formula & system & method & remark & dopant segregation energy from the center of the film (negative when segregation is favored) [eV per Ti] \\
\hline
slab model of the orthorhombic Pca21 ZrO2 (100) surface (free-standing, 6 cation layers) & polar axis c, 1×2 cell, bare, doped with 1 Ti for Zr per 51 Å² cell, dopants in the outermost cation layer & r2SCAN on r2SCAN+rVV10 geometries & the same calculation in r2SCAN+rVV10 missed its lab check; includes the doped film's leaving its phase with the dopants in the middle & -0.256 \\